First-principles data

formula & space group & system & functional & remark & result \\
\hline
bare CoSi2(111), ending in a Si-Co-Si trilayer & - & recoil ejection of Si from the surface, kick along the outward normal to the Si atom, which has 3 Si-Si and 3 Si-Co bonds to the surface and is outermost, 1.10 nm² cell at 0 K, one trajectory after a recoil of 6.962 eV & r2SCAN molecular dynamics & - & gain in potential energy (at 7.9 fs) 0.62 eV; gain in potential energy (at 16.46 fs) 1.91 eV; gain in potential energy (at 24.56 fs) 3.07 eV; gain in potential energy (at 36.2 fs) 4.32 eV; gain in potential energy (at 50.89 fs) 5.11 eV; gain in potential energy (at 66.29 fs) 5.71 eV \\
wurtzite AlN & P63mc & Zn on Al's site next to a vacancy of Al, charge 0, spin 1, about Cs symmetry, nucleus: N with 3 Al at 1.89 Å, with the most spin & hybrid DFT (HSE06) & the ground state is unsure; may be spin-contaminated & net p spin on the atom (in its PAW sphere) 0.528 electrons \\